compound	space group	case	theory	remark	surface energy [J/m²]
rock-salt SnTe	-	(001) face, thickness t = 18.9 Å	GGA-PBE	doubtful: it includes the strain energy of another functional's geometry	0.14
NbPdSi	Pnma	(001) surface, 7.4 Å film	GGA-PBEsol	-	2.51
B19 IrW	-	(001) face, thickness t = 4.9 Å	GGA-PBE	-	2.44
TiVGeSi3	C2	(100) surface, 8.3 Å film	PET-OMAD-S (machine-learned potential)	-	1.92